- Lu5Si3 [P63/mcm], neutral Si vacancy, 32-atom cell, Lu-rich: PET-OMat-S (machine-learned potential) formation energy 1.0 eV
- ordered GaSe0.75S0.25 [No. 26], neutral V_Ga defect (site 3 of 4), relative to the pure elements, supercell of 32 atoms: r2SCAN+rVV10 formation energy 2.7 eV
- Cd2Zn4S5Se [No. 8], neutral Se_i defect, relative to the pure elements, supercell of 36 atoms: DFT-HSE06 (remark: doubtful: it includes the strain energy of another functional's geometry) formation energy 2.1 eV
- Pt3Sn4 [No. 166], neutral V_Pt defect (next to 1 Pt and 7 Sn), 28-atom simulation cell, Sn-rich chemical potentials: DFT-r2SCAN formation energy 0.7 eV
- Hf2ZrAl [No. 123], neutral V_Zr defect, relative to the pure elements, supercell of 32 atoms: DFT-r2SCAN formation energy 2.4 eV
- Cu2MoCl6, neutral V_Cl defect in a sheet, relative to the pure elements, supercell of 36 atoms: DFT-PBEsol formation energy 2.1 eV
- Sr2PtAuN [No. 123], neutral V_Au defect, relative to the pure elements, supercell of 30 atoms: DFT-HSE06 (remark: doubtful: it includes the strain energy of another functional's geometry) formation energy 1.1 eV
- rock-salt indium monoarsenide, neutral Au_i defect, 32-atom simulation cell, As-rich chemical potentials: MS1 (remark: doubtful: it includes the strain energy of another functional's geometry) formation energy -0.2 eV
- CoNbGe2 [No. 129], neutral V_Nb defect, relative to the pure elements, supercell of 32 atoms: DFT-r2SCAN formation energy 2.5 eV
- Y2Cu3Si [No. 69], neutral V_Cu defect (site 1 of 2), relative to the pure elements, supercell of 36 atoms: r2SCAN+SOC (remark: doubtful: it includes the strain energy of another functional's geometry) formation energy 1.0 eV
- ordered Sc0.125Ga0.125Al0.75N [No. 6], neutral V_Al defect (site 5 of 6), relative to the pure elements, supercell of 32 atoms: DFT-HSE06 formation energy 9.6 eV
- ordered Sc0.375In0.375Ga0.25N [No. 8], neutral V_N defect (site 5 of 8), relative to the pure elements, supercell of 48 atoms: PET-OMAD-S (machine-learned potential) formation energy 1.7 eV